Task: estimate the HSE06 result for an Au_Ga center in gallium(III) nitride (charge +1, spin 3/2, about C3v symmetry, nucleus: Ga with 4 N at 1.93 to 1.96 Å, 3.25 Å from the atom with the most spin, mean of 3 alike) (remark: the isotropic part lacks core polarization).
Answer: ⁶⁹Ga isotropic hyperfine coupling -16.9 MHz and axial hyperfine coupling constant b of ⁶⁹Ga (with A∥ = a + 2b) 0.85 MHz